Within r2SCAN+U, Cr2Mg2O7 [P-1, #2] is found to have a mean Bader charge (Mg) of 1.77 e, a mean Bader charge (Cr) of 2.13 e and a mean Bader charge (O) of -1.11 e.